First-principles data

1. SrCaTi2O6 in Fm-3m: HSEsol (remark: doubtful: it includes the strain energy of another functional's geometry) energy of mixing from SrTiO3 and CaTiO3 in the Pm-3m structure 2.337 meV/atom